Computed values

Compound	Space group	System	Functional	Mean outward NN displacement Δr around the defect [angstrom]	Maximum host-atom displacement Δr<sub>max</sub> [angstrom]
cubic ZrBaO<sub>3</sub>	Pm-3m	Ba<sub>Zr</sub><sup>0</sup>, calculated in a cell of 40 atoms	GGA-PBE	0.190	0.532
Co	Fm-3m	neutral Co vacancy, 27-atom cell	GGA-PBEsol	-0.006	0.007
GaIn<sub>3</sub>PSb<sub>3</sub>	Pmm2	Vac<sub>Ga</sub><sup>0</sup>, calculated in a cell of 32 atoms	GGA-PBEsol	-0.396	0.415
BAlP<sub>2</sub>	R3m	Vac<sub>Al</sub><sup>0</sup>, calculated in a cell of 28 atoms	GGA-PBEsol	-0.324	0.453
SnSiO4	P-421m	neutral O vacancy (3-fold site), 24-atom cell	GGA-PBEsol	-0.031	0.590
InAlSbBi	R3m	Al<sub>Sb</sub><sup>0</sup>, calculated in a cell of 28 atoms	GGA-PBE	-0.123	0.171
Al<sub>3</sub>GaIn<sub>2</sub>N<sub>6</sub>	Cm	Vac<sub>N</sub><sup>0</sup> (site 1 of 6), calculated in a cell of 36 atoms	GGA-PBEsol	0.020	0.251
NaK<sub>2</sub>Cl<sub>3</sub>	P-3m1	Vac<sub>K</sub><sup>0</sup>, calculated in a cell of 24 atoms	GGA-PBE	0.108	0.115
AlBN2	Cm	neutral B vacancy (site 1 of 2), 32-atom cell	GGA-PBE	0.217	0.309
CaMgHf2P4	P4/mmm	neutral Ca-on-Mg antisite, 64-atom cell	r²SCAN	0.086	0.087
Ti4C3N	R-3m	neutral N-on-C antisite (site 1 of 2), 32-atom cell	GGA-PBE	0.004	0.022
NbTa<sub>2</sub>K<sub>3</sub>O<sub>9</sub>	P-3m1	Vac<sub>O</sub><sup>0</sup> (next to 2 Ta), calculated in a cell of 30 atoms	GGA-PBE	0.190	0.191